{"compound": "Ga2In4N3As3", "space_group": "No. 156", "method": "HSE", "N(E) within ~0.4 eV of E_F [states/eV per atom]": 0.076}
{"compound": "AlBN2", "space_group": "R3m", "system": "+1.6% uniaxial strain along [0001], other dimensions held", "method": "HSE", "calculated direct gap E_g,dir [eV]": 5.356}
{"compound": "ordered Mg0.5Zn0.5Zr3O", "space_group": "No. 225", "method": "MACE-MPA-0 (machine-learned potential)", "average volume per atom [A^3/atom]": 17.9}
{"compound": "CrB-type SrSi", "space_group": "Cmcm", "method": "r²SCAN", "crystallographic density D_x [g/cm^3]": 3.471, "average distance from each atom to its closest neighbor [angstrom]": 2.875, "mean nearest-neighbour (NN) distance of strontium for a coordination number of 7 [angstrom]": 3.297, "experiment": "density 3.49 g/cm³ (X-ray)"}
{"compound": "Mn2VTa3Ti4", "space_group": "No. 38", "method": "HSE12s", "remark": "doubtful: it relaxed to a cell whose proportions differ from the given one's by over 8%", "average volume per atom [A^3/atom]": 15.6}
{"compound": "Au2AgTeSe3Br", "space_group": "No. 8", "method": "GGA-PBEsol", "electron effective mass [m₀]": 0.24}
{"compound": "BeCaBaSb2", "space_group": "No. 36", "system": "biaxial ε_∥ = -1.6%, (100) plane", "method": "r²SCAN", "remark": "without LO-TO splitting", "highest Γ-point phonon frequency [cm^-1]": 371}
{"compound": "Au3Ag3Pt2", "space_group": "No. 69", "method": "SG4", "ΔH_f [eV/atom]": -0.01}